Calculated properties

compound & space group & case & theory & remark & result \\
\hline
reaction Ir(EtCp)(chd)* → Ir(cyclo[CH2CHCHCHCHCH])(EtCp)* + H* on Ir(111) precovered with 1.2 (EtCp) per nm² & - & 1.61 nm² cell, chd: 1,3-cyclohexadiene & harmonic transition-state theory on r²SCAN+rVV10//rev-vdW-DF2 & the same calculation in rev-vdW-DF2 missed its lab check on clean surfaces' barriers; may be too fast, as any rise to the separated fragments isn't counted & base-10 logarithm of the forward reaction rate constant in s⁻¹ at 200 °C 5.3; base-10 logarithm of the forward reaction rate constant in s⁻¹ at 300 °C 6.8; base-10 logarithm of the forward reaction rate constant in s⁻¹ at 400 °C 7.8 \\
perovskite BaTiO$_3$ with 2 Ba replaced by Pb in a supercell of 8 formula units & - & SG Cm, 1 SQS, stress = 0, pseudocubic a ≤ b ≤ c & LDA & the same calculation in r2SCAN+rVV10 missed its lab check; the cell is polar, so this may be a frozen ferroelectric's response & a-axis soft-mode frequency 49 cm-1; soft-mode frequency along the b axis 49 cm-1; ω$_{soft}$ (E ∥ c) 49 cm-1; soft-mode fraction of the ionic dielectric tensor component ε$_{ion}$,aa 0.14; soft-mode fraction of the ionic dielectric constant along b 0.14; fractional soft-mode contribution to ε$_{ion}$ along c 0.39 \\
reaction C2H6* → 2 CH3* on Al-terminated D023-ZrAl3(110) & - & - & harmonic transition-state theory on rev-vdW-DF2 & this method missed its lab check on barriers & base-10 logarithm of the forward reaction rate constant in s⁻¹ at 200 °C -14.9; base-10 logarithm of the forward reaction rate constant in s⁻¹ at 300 °C -10.2; base-10 logarithm of the forward reaction rate constant in s⁻¹ at 400 °C -7.0; log10 of the reverse rate coefficient in s⁻¹ per surface site at 300 °C, for unit coverages of the reacting species -10.5; log10 γ at 300 °C, γ = reaction probability per gas-surface collision -22.2 \\
amorphous Ga-Zn oxide (Ga:Zn = 1:5) & - & Ga atom (with a share of the trapped electrons; neighbours O at 1.91, 1.97 and 1.97 Å; nearest metal Zn at 2.44 Å; 1.59 Å from the defect) at an O vacancy (charge 0; the missing O was bonded to 1 Ga and 3 Zn; nearest metals Ga at 1.6 Å, Zn at 1.7 Å, Zn at 2.6 Å, Zn at 2.8 Å and Ga at 3.2 Å) & r2SCAN & not checked against measurements; a learned potential made the glass; with the core hole its sign may differ & Ga 1s XPS binding energy shift (initial-state approximation) referenced to the mean of all Ga sites in the defect-free film 0.02 eV; initial-state contribution to the Ga 1s binding energy shift, referenced to the same atom with no defect present -0.19 eV \\
clean AlN(10$\bar{1}$0) surface with an adsorbed Fe_3 cluster & - & best structure from the search, no reaction with the substrate & PBEsol & the same calculation in r2SCAN+rVV10 missed its lab check & energy per atom to break the cluster up completely into isolated adatoms on the surface 0.85 eV; detachment energy of one atom to an isolated adatom 1.03 eV; energy per metal atom referenced to the bulk phase of the metal 1.85 eV; energy released per atom on forming the adsorbed cluster from free gas-phase atoms (positive if exothermic) 3.81 eV \\
a-In-Zn-O (cation ratio In:Zn = 1:3) & - & Zn atom (bonded to 4 O at 1.87 to 2.10 Å), quenched structure 6, no defects & r2SCAN & such values missed their lab check; a learned potential made the glass & C_Q(⁶⁷Zn) 30.3 MHz; electric-field-gradient (EFG) asymmetry η 0.52 \\
substitutional H on an O site in amorphous indium niobium oxide (In/Nb = 5/1) & - & averaged over sites & HSE06 + transition-state theory with r²SCAN prefactors & a learned potential made the glass; not checked against measurements & log10 hopping rate [s⁻¹], easiest (lowest-E$_a$) H hop among metals, charge +1, 100 °C -7.0; log10 hopping rate [s⁻¹], easiest (lowest-E$_a$) H hop among metals, charge +1, 250 °C -1.3; log10 hopping rate [s⁻¹], easiest (lowest-E$_a$) H hop among metals, charge +1, 400 °C 1.8 \\
a shorted capacitor of polar (Pca21) HfO2 (111) between Ru(0001) electrodes & - & 6 cation planes thick, hcp Ru strained to fit the film, abrupt single-domain model, polarization counted from cubic fluorite, with 1/2 H added for each outermost cation at its top interface, polarized away from the top interface & r²SCAN+rVV10 & not checked against measurements & bulk-normalized out-of-plane polarization at the film's midplane 103 % \\
cubic boron monoarsenide (BAs) & #216 & C substituting for As at the (111) coherent twin boundary, rotation twin, q = -1, ΔE = E(defect at twin) − E(defect in bulk on the polar fault's lower-energy side) & PBEsol on rescaled r²SCAN geometries (VASP) & not checked against measurements; uncertain by about 0.005 eV from the potential step across the fault & E$_{seg}$ (hexagonal stacking, 1.1 Å from the fault midplane toward the cation face) 0.097 eV; relative defect energy ΔE at a cubic (k) site 1.7 Å from the fault mid-plane towards the anion-polar face 0.032 eV; site energy at 3.8 Å from the fault center toward the cation face (cubic stacking) 0.015 eV \\
hexagonal lanthanum(III) oxide & - & N–Ge defect pair ($\mathrm{N_{O}}$–$\mathrm{Ge_{La}}$), charge +3, spin 1/2, on the O site with 4 La at a mean 2.39 Å, about C1 symmetry, nucleus: Ge with 3 O at 1.75 to 1.77 Å and 1 N at 1.91 Å, part of the defect, 1.91 Å from the atom with the most spin & PBEsol on HSE06 geometries & - & ⁷³Ge NQCC (eQV_zz/h) 28.2 MHz; Voronoi spin population of the atom 0.003 electrons \\
β-Si3N4(0001) with 6.0 NH2 and 6.0 NH per nm² & - & band of the rock of NH2 bonded to Si (the 2nd highest in wavenumber of 3 such; one mode per cell) at the reacting site after the step N-HfCl(NH2)2* + NH3 → N-Hf(NH2)3* + HCl (earlier: HfCl4 binds at N-H and loses Cl as HCl, then NH3 replaces the grafted group's Cl with NH2, releasing HCl (twice)), 1.5 nm² cell & PBEsol & not checked against measurements; the product may have lower forms; rough, from few k-points & in-plane infrared intensity I$_x$ + I$_y$ per cell 29 km/mol \\
reaction (CH3)2NNH2* → N(CH3)2* + NH2* on Rh(111) precovered with 1.9 (MeCp) per nm² & - & cell cross-section 1.57 nm^2 & optB88-vdW//rev-vdW-DF2 & the same calculation in rev-vdW-DF2 missed its lab check on clean surfaces' barriers & barrier height from the adsorbed reactant to the transition state 0.35 eV \\
beta-gallia & - & Li–Be defect pair ($\mathrm{Li_{Ga}}$–$\mathrm{Be_{Ga}}$), charge -2, spin 1/2, on the Ga site with 4 O at a mean 1.84 Å and the Ga site with 6 O at a mean 2.00 Å, about C1 symmetry, nucleus: O with 1 Be at 1.66 Å and 2 Ga at 1.93 Å, 2.6 Å from the atom with the most spin & HSE06 & - & a$_{iso}$(¹⁷O) -6.22 MHz; anisotropic ¹⁷O hyperfine coupling constant b (A∥ = a + 2b) -7.56 MHz; quadrupolar coupling constant χ of oxygen-17 4.77 MHz; EFG asymmetry (V$_{xx}$ − V$_{yy}$)/V$_{zz}$ 0.09; Voronoi spin population of the atom 0.041 electrons; integrated s spin density inside the atomic PAW sphere 0.001 electrons \\
a single O adatom on monolayer 1T-HfS2 & - & - & PBEsol & not checked against measurements; the adatom is metastable, as it's lower once it enters or rearranges the surface & adatom binding energy relative to the free atom (negative = bound) -4.402 eV \\
hydroxyl-covered monoclinic HfO$_2$(001) with 7.6 bridged OH groups per nm² & - & band of the bend of OH bonded to two Hf (the 2nd highest in wavenumber of 3 such; 3 modes per cell) at the reacting site after the step O-H* + O-MoO2Cl* → (O)2MoO2* + HCl (earlier: MoO2Cl2 binds at O-H and loses Cl as HCl), supercell cross-section 1.1 nm² & rev-vdW-DF2 & such values missed their lab check in r2SCAN+rVV10; the product may have lower forms & harmonic band position averaged over modes with intensities as weights 759 cm-1 \\
glassy LaAlO$_3$ & - & one Kr atom, at one cell's bottleneck, in a ring of 5 Al and 5 O atoms, centred 1.62 Å from the nearest atom of the undisturbed glass, closest contact Kr to O 2.56 Å & r²SCAN on r²SCAN+rVV10 geometries & not checked against measurements; a learned potential made the glass; bonds of the glass change; a lower path may be missing; the energy may include a settling of the glass & E$_a$ for diffusion (highest transition state on the easiest route through the glass vs. the most stable site) 3.60 eV \\
AlI$_3$* → AlI$_2$* + I*, Al/Sc-terminated Al$_3$Sc(111), 2.5 acac nm⁻² precoverage & - & 2.03 nm² cell, acac: acetylacetonate & RPBE//rev-vdW-DF2 & the layer rearranges into a higher form than its reference, and a lower one may exist; the clean surface's cell may differ in width & transition-state energy relative to that on the clean surface, both referenced to the gas phase 2.19 eV \\
N in-diffusion at Si-terminated ZrSi$_2$(021) & - & c < a < b, 9.8 N nm⁻² adsorbed layer with 6 atoms per cell, most weakly bound atom from its lowest-energy site on the surface to its lowest-energy site at depth 0 to 2.58 Å, other atoms of the layer left on the surface & r²SCAN+rVV10 on rescaled rev-vdW-DF2 geometries & not checked against measurements; the layer reconstructs the surface, and other reconstructions may be lower & overall ΔE‡ (no ZPE correction) 0.56 eV \\
4H-carborundum & - & C-site Be, 4H polytype, charge -1, spin 1/2, on the quasi-cubic site of C, about Cs symmetry, nucleus: Si with 3 C at 1.88 to 1.92 Å and 1 Be at 2.02 Å, 2.02 Å from the atom with the most spin, mean of 2 alike & r²SCAN on HSE06 geometries & - & Voronoi spin population of the atom 0.155 electrons \\
protolytic elimination of HBr from TiBr$_3$I + HI to form TiBr$_2$I$_2$ in the gas phase & - & - & ωB97X-D3(BJ) & - & entropy of reaction at 298 K and 1 bar 1.4 J/(mol K); change in zero-point energy on reaction 1.3 kJ/mol \\
single-layer GaSe-structured InTe atop a polar single layer of α-In$_2$Se$_3$-structured Ga$_2$Se$_3$ & - & √3×√3 on 2×2 cells, rotated by 30°, the polar layer strained to fit, the polar layer's dipole away from GaSe-type InTe, which lies on its sixfold side & rev-vdW-DF2 & not checked against measurements & electrostatic potential difference (top vacuum minus bottom vacuum) -0.987 V \\
cubic osmium monosilicide (OsSi) & #221 & freestanding nanowire (growth direction [110], diameter 0.56 nm), wire stoichiometry Os$_4$Si$_4$, 8 atoms in the 1D unit cell, temperature 300 K, axial current flow & r2SCAN & not checked against measurements; magnetic here, unlike the bulk, perhaps spuriously & G$_{ball}$ 2.24 G₀; ballistic conductance per unit cross-sectional area 0.711 ×10¹⁵ S/m²; ballistic G/A as a fraction of the bulk value 1.56; CRTA conductivity divided by the bulk value at identical τ 0.674; relative contribution of the majority spin channel to the total ballistic conductance 45 % \\
Mn substituting for Co at the Σ3 (112)[1-10] symmetric tilt grain boundary in fluorite CoSi2 & - & 0.96 solute atoms per nm² & PBEsol + Landauer transport & the same calculation in r2SCAN missed its lab check on pure metals' clean boundaries; what a magnetic solute adds depends strongly on the functional; may not be converged & RA_↑ 3.59 fΩ m²; spin-down resistance-area product 3.47 fΩ m² \\
amorphous In-Ga-Zn oxide (In:Ga:Zn = 3:1:1) & - & O atom (neighbours In at 2.14 Å (which has 4 O), In at 2.14 Å (4 O), In at 2.17 Å (6 O), Zn at 2.19 Å (4 O); 1.96 Å from the defect) at an O vacancy holding one H (charge -1; as H on metal; the missing O was bonded to 3 In and 1 Zn; nearest metals In at 2.0 Å, Zn at 2.2 Å, In at 2.3 Å, In at 2.3 Å and Ga at 3.0 Å) & LAK ΔSCF on r²SCAN geometries & not checked against measurements; a learned potential made the glass; it may ionize in a larger cell; metals trap two of the electrons, and in HSE06 such forms are almost never as stable as charge +1; includes a lasting rearrangement of the glass; without the cell's charged background, about 0.2 eV higher per unit of positive charge & O 1s chemical shift in binding energy, referenced to the average of all O sites in the defect-free film -0.34 eV \\
Ru(C6H6) adsorbed on Ru/Si-terminated CsCl-type RuSi(110) precovered with 14.4 Si per nm² & - & 0.97 nm² cell & r²SCAN+rVV10//rev-vdW-DF2 & the same calculation in rev-vdW-DF2 missed its lab check on clean surfaces; the surface itself rearranges & reaction energy of formation from solid ruthenium, gaseous CH$_4$ and gaseous H$_2$ 6.06 eV; adsorption energy difference from the bare surface (positive if weaker) -0.38 eV \\
gaseous Pt(acac)2 & - & name: bis(acetylacetonato)platinum & binary-encounter-Bethe (BEB) theory on G0W0 levels//ωB97X-D3(BJ) & not checked against measurements & peak electron-impact total ionization cross section (TICS) 40.2 Å²; incident electron energy at maximum ionization cross section 78 eV \\
dissociation of adsorbed SiH$_3$CH$_3$ into adsorbed CH$_3$ and SiH$_3$ on the Ni/Si-terminated NiSi(111) surface bearing 1.9 cyclopentadienyl (Cp) per nm² & - & cell cross-section 1.54 nm^2 & rev-vdW-DF2 & not checked against measurements; an adsorbed state may be short-lived & ΔE of reaction with adsorbates at infinite separation -1.18 eV \\
cubic carbon (C) & #227 & H–Be defect pair ($\mathrm{H_{i}}$–$\mathrm{Be_{C}}$), charge 0, Cs symmetry, local vibrational mode: the 3rd highest of 3 & PBEsol at r²SCAN's lattice & may depend on the cell's size and k-points & ω$_{harm}$ 1345 cm-1 \\
adsorbed CO on Si(111):OH with every surface Si site bearing one OH & - & associative (non-dissociative) adsorption at 0.87 nm⁻² & RPBE-D3//r²SCAN+rVV10 & not checked against measurements; an idealized termination & adsorption energy (negative if bound) -0.21 eV \\
cubic ordered ZnSe$_{0.25}$S$_{0.75}$ & #215 & interstitial P, ordered alloy, chemical potentials referenced to the elemental phases & HSE06 & a lower state may be missing; not checked against measurements & energy of defect formation with the Fermi level at the gap centre 3.53 eV; favored charge state for the Fermi level at the gap center 0.00 e; ΔE$_f$(q = +3) with the Fermi energy at the VBM 1.40 eV; ΔE$_f$(q = +1) with the Fermi energy at the VBM 2.36 eV; ΔE$_f$(q = 0) with the Fermi energy at the VBM 3.53 eV; ΔE$_f$(q = -1) with the Fermi energy at the VBM 5.60 eV \\
SiCl4 adsorbed on Ni-terminated δ-Ni2Si(100) (axes b < a < c) precovered with 15.3 Si per nm² & - & 1.05 nm² cell & optB88-vdW//rev-vdW-DF2 & the same calculation in rev-vdW-DF2 missed its lab check on clean surfaces & adsorption energy E$_{ads}$ (negative = bound) -0.60 eV \\
an O vacancy with added Cl near the interface of amorphous HfO2 on amorphous SiO2 & - & 0.3 Å into the amorphous HfO2 from interface 1 & HSE06 & one site in one model; a metastable level; this method missed its lab check & defect level (+1/0) above E$_V$ of a-HfO$_2$ 4.92 eV; defect level (0/-1) above E$_V$ of a-HfO$_2$ 2.83 eV \\